Formula & Space group & Method & γ (r2SCAN) [mJ/(mol K²)] \\
\hline
AlB2-type YB2 & P6/mmm & r²SCAN with the coupling to phonons & 2.84 \\